[PET-OMat-S (machine-learned potential)] Al2InN5Sc2 [R3m, no. 160], R3m ordered phase, 25% dissimilar pairs: E_rel (reference: R-3m ordering, 0% unlike pairs) = -16.98 meV atom⁻¹